First-principles data

* Cd3Se2S [Cmc2_1, #36]: AM05 (remark: doubtful: it includes the strain energy of another functional's geometry) mixing enthalpy with respect to P63mc CdS and P63mc CdSe 2.230 meV per atom